Q: What does r2SCAN+rVV10 give for a-Zn-In-Ga-Sn-O (cation ratio Zn:In:Ga:Sn = 70:13:10:7) (remark: a learned potential made the glass)?
A: The mass density ρ_m is 5.759 g/cm^3, the modulus of elasticity is 95.4 GPa, the average cation coordination is 4.43, the average distance between bonded atoms is 2.006 Å and the E_form is -1.65 eV per atom.

Task: estimate the r2SCAN+rVV10 result for amorphous Ti/Si-doped Ta2O5 (13 cation % Ti and 7 cation % Si) (remark: a learned potential made the glass).
Answer: mass density ρ_m 6.741 g/cm^3, modulus of elasticity 89.7 GPa, average cation coordination 5.49, average distance between bonded atoms 1.932 Å and E_form -3.04 eV per atom

Task: estimate the r²SCAN result for amorphous Ge/Al-doped SiO2 (16 cation % Ge and 6 cation % Al) (remark: a learned potential made the glass).
Answer: ε(0) 4.35

Q: What does r2SCAN with HSE06's shift give for a-Ta-Al-Zn-Zr-O (cation ratio Ta:Al:Zn:Zr = 66:16:12:6) (remark: a learned potential made the glass)?
A: The calculated E_Tauc is 4.80 eV and the refractive index at 633 nm is 2.033.

Task: estimate the r²SCAN result for amorphous Si63Al25Ca12 oxynitride with 36% N (remark: a learned potential made the glass).
Answer: ε(0) 7.98

Q: What does r2SCAN with HSE06's shift give for a-Zr-W-O (cation ratio Zr:W = 65:35) (remark: a learned potential made the glass)?
A: The calculated E_Tauc is 4.42 eV and the refractive index at 633 nm is 2.074.

Task: estimate the r2SCAN with HSE06's shift result for a-Ge-Ta-O (cation ratio Ge:Ta = 63:37) (remark: a learned potential made the glass).
Answer: calculated E_Tauc 5.04 eV and refractive index at 633 nm 1.827

Task: estimate the r2SCAN with HSE06's shift result for amorphous Nb/Zr-doped TeO2 (11 cation % Nb and 10 cation % Zr) (remark: a learned potential made the glass).
Answer: calculated E_Tauc 3.62 eV and refractive index at 633 nm 2.197

Q: What does r2SCAN+rVV10 give for amorphous Sr50Ta50 oxide (remark: a learned potential made the glass)?
A: The mass density ρ_m is 6.337 g/cm^3, the modulus of elasticity is 70.2 GPa, the average cation coordination is 6.21, the average distance between bonded atoms is 2.297 Å and the E_form is -3.24 eV per atom.

Task: estimate the r²SCAN result for a-Zr-Mg-O (cation ratio Zr:Mg = 53:47) (remark: a learned potential made the glass).
Answer: ε(0) 19.4

Q: What does r2SCAN+rVV10 give for amorphous Zr51Ta40Y9 oxide (remark: a learned potential made the glass)?
A: The mass density ρ_m is 6.551 g/cm^3, the modulus of elasticity is 122 GPa, the average cation coordination is 6.29, the average distance between bonded atoms is 2.092 Å and the E_form is -3.41 eV per atom.

Q: What does r²SCAN give for amorphous germanium-selenium-sulfur (43 at.% Ge, 40 at.% Se and 17 at.% S) (remark: a learned potential made the glass)?
A: The ε(0) is 13.8.

Task: estimate the r2SCAN with HSE06's shift result for a-SiN0.124 (density 2.416 g/cm³) (remark: a learned potential made the glass; this method failed a lab check: refractive index).
Answer: refractive index at 633 nm 4.140

Task: estimate the r²SCAN result for amorphous germanium-silicon-selenium (37 at.% Ge, 24 at.% Si and 39 at.% Se) (remark: a learned potential made the glass).
Answer: ε(0) 14.9

Q: What does r2SCAN with HSE06's shift give for amorphous Sn58In36Al6 oxide (remark: a learned potential made the glass)?
A: The calculated E_Tauc is 2.20 eV and the refractive index at 633 nm is 2.083.

Q: What does r2SCAN+rVV10 give for a-Zn-Ge-In-Sn-O (cation ratio Zn:Ge:In:Sn = 58:22:14:6) (remark: a learned potential made the glass)?
A: The mass density ρ_m is 5.550 g/cm^3, the modulus of elasticity is 92.7 GPa, the average cation coordination is 4.60, the average distance between bonded atoms is 1.985 Å and the E_form is -1.67 eV per atom.